DD-r²SCAN predicts that the Al-Bi pair (Al_Si–Bi_Si) in diamond cubic Si [Fd-3m] (most stable configuration of each charge state) has a defect relaxation volume for q = 0 of 19.6 Å³, a dE_f/dε for biaxial strain in the (001) plane, tension positive, q = 0 of -153 meV/%, a minimum ∂E_form/∂ε over orientations, uniaxial tension along [110] with lateral relaxation, charge state 0 of -76 meV/% and a strain derivative of the defect formation energy for uniaxial stress along [110] (tensile strain positive), charge state 0, maximum over defect orientations of -68 meV/%.
hybrid DFT (HSE06) gives an O vacancy with added H near the interface of Si4O5N2 on Si(001) (4.7 Å into the amorphous Si4O5N2 from interface 1) (remark: one site in one model; not checked against measurements) a binding energy of H referenced to interstitial H (4.3 Å into the amorphous Si4O5N2), Fermi energy at mid-gap of Si, positive = bound of 1.98 eV and an Eb,H (positive if bound) w.r.t. interstitial H 4.3 Å into amorphous Si4O5N2 at EF = EC(Si) of 1.60 eV.
rev-vdW-DF2 predicts that N/CoSi(100) (Co–Si-terminated surface) (nitrogen coverage of 1.3 nm⁻², most stable position) (remark: this method missed its lab check on pure metals; the clean slab may be magnetic) has a nitrogen adsorption energy ΔE_ads referenced to NH3(g) − 3/2 H2(g) (negative values are exothermic) of 0.79 eV.
DFT (r2SCAN) predicts that an O atom (bonded to 2 In, 1 Ga and 1 Zn; 3.97 Å from the defect) at interstitial H (charge -1; as a hydroxyl; nearest metals In at 2.6 Å, In at 2.6 Å, Ga at 2.7 Å, In at 2.7 Å and Ga at 3.0 Å) in amorphous InGaZnO_x (In/Ga/Zn molar ratio 3/2/1) (remark: such values missed their lab check; a learned potential made the glass; it may ionize in a larger cell; metals trap two of the electrons, and in HSE06 such forms are almost never as stable as charge +1; the sign means little, as η is near 1) has a NQCC C_Q for ¹⁷O of -3.33 MHz and an EFG tensor asymmetry of 0.93.
hybrid DFT (HSE06) gives the C-Hf pair (C_Si–Hf_Si) in quartz (SiO2) [P3221] (charge +1, spin 1/2, about C1 symmetry, nucleus: Si with 4 O at 1.61 to 1.62 Å, 3.94 Å from the atom with the most spin) (remark: the isotropic part lacks core polarization) a smallest-magnitude principal value of the ²⁹Si hyperfine tensor of 0.61 MHz, an intermediate-magnitude principal value of the ²⁹Si hyperfine tensor of 1.28 MHz and a largest-magnitude principal component of A(²⁹Si) of 1.36 MHz.
rev-vdW-DF2//r²SCAN+rVV10 gives the reaction Hf* + CO(g) → Hf(CO)* at a top Hf atom (originally bonded to 6 F) on HfOF2 (amorphous) (A = 1.39 nm² per surface cell) (remark: not checked against measurements; a state may be metastable; one site of one small amorphous model) a reaction energy of the ligand's uptake of -0.22 eV.
LAK with a full core hole on r²SCAN geometries predicts that an O atom (neighbours Ga at 1.87 Å (which has 4 O), In at 2.18 Å (5 O), In at 2.26 Å (3 O), In at 2.34 Å (6 O); 2.45 Å from the defect) at an O vacancy (charge 0; the missing O was bonded to 2 In and 1 Ga; nearest metals In at 1.4 Å, Ga at 1.8 Å, In at 2.9 Å, In at 3.3 Å and Zn at 3.5 Å) in amorphous In-Ga-Zn oxide (In:Ga:Zn = 3:1:1) (1 eV broadening, energy scale calibrated to ZnO's measured peak) (remark: such values missed their lab check; a learned potential made the glass; includes a lasting rearrangement of the glass) has an O K-edge XAS peak position (5th of 5 peaks) of 546.4 eV.
optB88-vdW on rev-vdW-DF2 geometries predicts that an ordered monolayer of the carboxylic acid C7H6O2 (R-COOH → RCOO* + ½ H2, R = phenyl) on bare WC(0001), ending in W (3.42 molecules per nm², 1 per cell) (remark: not checked against measurements) has a ΔE_rxn per molecule (vs uncoated surface + gas, negative if favourable) of -2.31 eV.
DFT (PBEsol) predicts that Ge at the coincidence interface of Ru(0001) with β-Si3N4(0001) (one solute atom per 1.58 nm², matched at 25:3 surface cells, rotated by 30°, Si3N4 strained by 2.6% and 2.6%) (remark: not checked against measurements; an idealized interface, with no sites tried inside the Si3N4) has a lowest segregation energy, referenced to a substitutional site in bulk Ru (negative values favour segregation) of -1.37 eV.
B3LYP-D4/C-PCM predicts that the second transition state in the aqueous cleavage of the Si-O bond of Si(OSiH3)3-OSiH3 (a cluster model of SiO2) by F⁻ with NH4⁺ (3 further explicit waters, etchant at 1 mol/L, its parts already together, associative path; at this point: Si-O breaks) has a d(Si–O) for the bond to the leaving group of 2.440 Å and an abs(ν_imag) of 141 cm⁻¹.
PBEsol + harmonic transition-state theory on rescaled r²SCAN geometries and vibrations gives an additional N atom in a-Ru70Ta30 (without quantum tunnelling, averaged across cells) (remark: not checked against measurements; the glass itself settled at a site, which makes this unsure; a most stable site has a host atom moved to another place, and a lower one may have been missed; for H in metallic glasses such barriers are mostly above the measured ones; a learned potential made the glass; may be off by several orders of magnitude) a diffusion coefficient at 25 °C as log₁₀(D/(m²/s)) of -32.5, a diffusion coefficient at 100 °C as log₁₀(D/(m²/s)) of -27.3 and a diffusion coefficient at 400 °C as log₁₀(D/(m²/s)) of -18.1.
r²SCAN on r²SCAN+rVV10 geometries predicts that one H2 molecule in HfAl2O5 in the amorphous state (lowest-energy site in one cell, centered 2.39 Å from the nearest atom of the pristine glass, shortest contact H–O 2.16 Å) (remark: not checked against measurements; a learned potential made the glass; for the intact gas, which may also react with the glass) has a solution energy (relative to the free gas, negative if bound) of 0.25 eV.
r²SCAN+rVV10 gives one H atom on free-standing pristine monolayer 1H-MoS2 (remark: r2SCAN+rVV10 missed the one such barrier measured; the atom probably desorbs more easily than it passes) an energy barrier from its landing spot through the sheet to the opposite side of 0.98 eV.
RPBE on r²SCAN geometries predicts that the recoil ejection of Cu from the surface of Cl/Cu(111) at a coverage of 9.1 atoms/nm² (0 K, 0.66 nm² cell, Cu kicked outward along the normal, 9 Cu-Cu and 3 Cu-Cl bonds to the surface, 1.60 Å below the topmost atom) (remark: the same calculation in r2SCAN missed its lab check on differences between elements' cohesive energies) has a ΔE for removal of neutral Cu to infinity (all atoms frozen) of 3.31 eV.
rev-vdW-DF2 predicts that the band of the antisymmetric Ti-N stretch of NH bonded to three Ti (mixed with the antisymmetric Ti-N stretch of N bonded to Mo and three Ti; 13 modes per cell) at the reacting site after the step N-H* + MoO2Cl2 → N-MoO2Cl* + HCl on TiN(111), with a full layer of NH in the places of the next N (0.9 nm² cell) (remark: an idealized termination; the product may have lower forms) has an average bond length for the stretching mode of 2.029 Å.
RPBE//rev-vdW-DF2 gives CH2CH(CH)O_ads on iridium (100) (remark: the same calculation in rev-vdW-DF2 missed its lab check) an energy of formation from CH4(g), H2O(g) and H2(g) of 3.98 eV.